DFT results

SrCa2Cd [P4mm] by r2SCAN meta-GGA -> room-temperature resistivity 19.3 μΩ·cm